Q: What does SCAN+rVV10 give for rhombohedral Li2TaNbSe6 in R3, no. 146 (remark: doubtful: the cell isn't fully relaxed)?
A: The conduction-band effective mass is 0.54 m₀.

Task: estimate the TM result for Rb2GaAlO4 in I-4.
Answer: conduction-band effective mass 0.38 m₀

Q: What does r2SCAN meta-GGA give for Ga5Al2P4As3 in R3m (remark: doubtful)?
A: The conduction-band effective mass is 0.16 m₀.

Q: What does r2SCAN meta-GGA give for monoclinic Sc3GaSe4Te2 in C2, no. 5?
A: The conduction-band effective mass is 0.23 m₀.

Q: What does DFT-LDA give for Bi7SbO12 in P1?
A: The conduction-band effective mass is 0.62 m₀.

Task: estimate the DFT (PBEsol) result for Mg4AsSe2Cl in I4/mmm.
Answer: conduction-band effective mass 0.32 m₀

Q: What does r2SCAN meta-GGA give for monoclinic SrCO3 in P21/m, no. 11?
A: The conduction-band effective mass is 1.25 m₀.

Q: What does r2SCAN meta-GGA give for rhombohedral BaSrSeTe in R3m, no. 160?
A: The conduction-band effective mass is 0.39 m₀.